[r²SCAN+rVV10] MFM capacitor at V = 0 (film: Pca21 Hf0.5Zr0.5O2 (001), both electrodes: Mo (110)), 8 cation planes thick, ordered alloy, bcc Mo strained to fit the film, abrupt single-domain model, polarization counted from cubic fluorite, with Mo in place of all the outermost cations and 1 O added for each outermost cation at its top interface (remark: not checked against measurements; sensitive to spin; such voltages were far off in lab checks, mostly with the wrong sign): built-in voltage V_bi (top minus bottom electron barrier, D = 0) = 1.08 V